Calculated properties

HfMgLa2O6 (space group R-3) / HSE06 hybrid DFT / magnetic moment: 0.00 Bohr magnetons per atom